DFT results

* niobium pentoxide(010) slab (Pmmn), 6.4 Å thick film: r2SCAN meta-GGA IP 6.09 eV [experiment: Nb2O5 (phase not stated): ionisation energy 7.79 eV]
* ordered Ge₀.₇₅Si₀.₂₅ (P3m1), Al_Ge (site 2 of 6), 1 in every 24 substituted: PET-OMat-S (machine-learned potential) substitution energy E_sub 0.40 eV
* Sc₆VTe₂ (P6̄2m): DFT-LDA ΔHf -0.59 eV per atom
* ordered Ba₀.₅Sr₀.₅F₂ (P4/nmm): r2SCAN meta-GGA length of lattice vector a 4.223 Å, length of lattice vector c 12.07 Å, crystallographic density Dx 4.643 g/cm³, mean nearest-neighbour distance 2.579 Å, shortest interatomic contact 2.541 Å
* ordered In₀.₂₅Al₀.₂₅Ga₀.₅As₀.₇₅Sb₀.₂₅ (Cm): r2SCAN meta-GGA cell volume per atom 25.6 Å³/atom
* CdSnTe₃(112̄0) slab (R3m), 8.9 Å thick film: DFT (PBE) mean nearest-neighbour distance 2.867 Å, z_max − z_min of the slab's atomic positions 8.257 Å, shortest interatomic contact 2.798 Å
* LuAl₃ (P6₃/mmc): r2SCAN meta-GGA ΔHf -0.43 eV per atom
* In2AlP2Sb (Imm2), (100) surface, 6.3 Å film: DFT (PBEsol) surface formation energy 0.66 J m⁻²
* Pb₂CdAs₂(100) slab (Cmc2₁), 9.0 Å thick film: DFT (PBEsol) IP 4.24 eV
* ruthenium(101̄0) slab, 4.7 Å thick film: DFT (PBE) mean nearest-neighbour distance 2.591 Å, z_max − z_min of the slab's atomic positions 2.841 Å, shortest interatomic contact 2.591 Å
* NaMo₃S₃(0001) slab (P6₃/m), 11.1 Å thick film: WC workfunction 4.53 eV
* Zn₆TeSO₄ (Cm): MACE-MPA-0 (machine-learned potential) K0 88 GPa
* In3GaSe3S (Cm): DFT-LDA electron band mass 0.09 m0
* TaWTi₆C₈ (P2/m): SevenNet-l3i5 (machine-learned potential) cell volume per atom 10.4 Å³/atom
* ordered BiSbS₁.₅Te₁.₅ (Cm): PBE0@PBE theoretical minimum direct energy gap 1.334 eV
* yttrium fluoride(101̄0) slab (P3̄m1), 17.0 Å thick film: AM05 (remark: doubtful) theoretical minimum direct energy gap 5.645 eV
* MnFe₃ (Cmmm), Co_Mn, 25% Co doping: DFT (PBE) (remark: doubtful) length of lattice vector a 2.833 Å, b-axis length 4.005 Å, length of lattice vector c 8.058 Å, mean dopant–neighbour distance over the 8 closest atoms 2.454 Å, relative change in mean atomic volume 1.500 %
* galena (lead sulfide), S_Pb (q = 0), 32-site supercell, μ_Pb at the Pb-rich limit: r²SCAN+rVV10 (remark: doubtful: it includes the strain energy of another functional's geometry) ΔEf 4.61 eV
* Mg2TiGeO6 (R3), neutral Ge vacancy, 40-atom cell, from the pure elements: DFT-LDA ΔEf 11.55 eV
* silver aluminum telluride (R3̄m), Va_Te (q = 0), 28-atom supercell: DFT (PBEsol) mean radial shift ⟨Δr⟩ of the defect's first neighbours (negative if inward) -0.648 Å, largest displacement magnitude among host-lattice atoms 1.801 Å
* ordered InAl₀.₅Ga₀.₅O₃ (R3), Al_In (q = 0) (site 2 of 2), 40-atom supercell: DFT (PBE) mean radial shift ⟨Δr⟩ of the defect's first neighbours (negative if inward) -0.172 Å, largest displacement magnitude among host-lattice atoms 0.233 Å
* AlB₂P₃(112̄0) slab (P3m1), 8.5 Å thick film: PBE+D3 (remark: doubtful: it includes the strain energy of another functional's geometry) surface formation energy 1.09 J m⁻²
* LiAlS2 (C2): PBEsol+D3 cell volume per atom 17.7 Å³/atom
* cubic potassium antimonide(110) slab, 17.4 Å thick film: optB88-vdW (remark: doubtful: the cells may differ in a second way, such as a distortion that only some of them made, so their differences needn't come from the stated change) theoretical minimum direct energy gap 0.693 eV [experiment: K3Sb (cubic, Fm-3m): band gap 1.4 eV (p-type)]